Simulation summary

r2SCAN meta-GGA run on Ti4Ru6Bi2SbAs (space group Cm) finished: min. Sb–1NN distance = 2.596 Å, longest Sb bond length in the first coordination shell = 3.090 Å
r2SCAN meta-GGA run on Ga8P4As3Sb (space group P3m1), under uniaxial strain of +1% in the [11-20] direction (remark: doubtful: the k-mesh, or the interpolation on it, may be too coarse) finished: min. Sb–1NN distance = 2.537 Å, longest Sb bond length in the first coordination shell = 2.644 Å
DFT (PBEsol) run on In2BiSb (space group P21/m) finished: min. Sb–1NN distance = 3.024 Å, longest Sb bond length in the first coordination shell = 3.034 Å
HSE06+D3 run on Sb4As2TeS3 (space group Cm) finished: min. Sb–1NN distance = 2.416 Å, longest Sb bond length in the first coordination shell = 2.816 Å
r2SCAN meta-GGA run on Y6As2SbBi3 (space group C2/m) finished: min. Sb–1NN distance = 3.057 Å, longest Sb bond length in the first coordination shell = 3.092 Å